Calculated properties

rhombohedral Sb2Te3, Zn-for-Sb substitution
functional: HSE06
nearest-neighbour distance dNN of Zn (neighbour: Te), charge -1: 2.66 angstrom
displacement of Zn from the lattice site in charge state -1: 0.67 angstrom

2H-MoTe2, Zn interstitial defect
functional: DD-RSH-CAM
nearest-neighbour distance dNN of Zn (neighbour: Te), charge +2: 2.76 angstrom
nearest-neighbour distance dNN of Zn (neighbour: Te), charge +1: 2.78 angstrom
nearest-neighbour distance dNN of Zn (neighbour: Te), charge 0: 2.79 angstrom

monoclinic As2Te3, Zn-for-As substitution, on the 4i site with 6 Te neighbours at a mean 2.88 Å
functional: DD-RSH-CAM
nearest-neighbour distance dNN of Zn (neighbour: Te), charge -1: 2.66 angstrom
displacement of Zn from the lattice site in charge state -1: 0.66 angstrom